compound	symmetry	method	formation energy per atom [eV per atom]
TiMo(PO4)3	R3c	r2SCAN+U	-2.53
AcLiPbS₃	P2₁/m, no. 11	r2SCAN+rVV10	-1.61
InBi	P63/m	r2SCAN+rVV10	0.09
OSc₄SnZn	Cmcm, no. 63	r²SCAN	-1.25
C₆H₄Cl₂CuN₂S	P2₁/m, no. 11	r2SCAN+rVV10	-0.10
Cu3MnV4O14	P1	r2SCAN+U	-1.93
Ag₂Br₆Rb	C2/m, no. 12	r2SCAN+rVV10	-0.56
AlCa₂Zn	Fm3̄m, no. 225	r²SCAN	-0.22
KLi6RhO6	R-3m	r²SCAN	-1.72
Cu₂FeZn₈	C2/m, no. 12	r²SCAN	-0.04
TiNb2Te6	C2/m	r2SCAN+rVV10	-0.62
CaFe₂Ge₃	Cmcm, no. 63	r²SCAN	-0.15
GeIrSr₄	C2/c, no. 15	r²SCAN	-0.37
SOF₂ (thionyl fluoride)	P2₁/c, no. 14	r2SCAN+rVV10	-1.65
Ag₂BS₄Sr	I4̄2m, no. 121	r²SCAN	-0.84
AgMgNi₄	F4̄3m, no. 216	r²SCAN	-0.01